DFT results

According to RPBE, a single Mo atom adsorbed on the Cu(100) surface at a biaxial tensile strain of 1.5% (remark: the same calculation in r2SCAN+rVV10 missed its lab check on metal adatoms) has an E_b of the adatom relative to the free atom (negative = bound) of -2.209 eV.
At the RPBE level, an isolated Au atom on Ru(0001) precovered with 1 ML of fcc-site H (remark: the same calculation in r2SCAN+rVV10 missed its lab check on metal adatoms) shows an E_b of the adatom relative to the free atom (negative = bound) of -1.425 eV.
At the RPBE level, a single Ru adatom on W(110) under 3% of biaxial tension (remark: the same calculation in r2SCAN+rVV10 missed its lab check on metal adatoms) shows an E_b of the adatom relative to the free atom (negative = bound) of -6.266 eV.
According to RPBE, a single Ru adatom on Mo(110) with Ag in a quarter of its top layer (remark: the same calculation in r2SCAN+rVV10 missed its lab check on metal adatoms; the adatom is metastable, as it's lower once it enters or rearranges the surface; the added element's arrangement is assumed) has an E_b of the adatom relative to the free atom (negative = bound) of -5.706 eV.
According to rev-vdW-DF2, atomic Pd on single-layer graphene (isolated adatom) (remark: the same calculation in r2SCAN+rVV10 missed its lab check on metal adatoms) has an E_b of the adatom relative to the free atom (negative = bound) of -1.320 eV.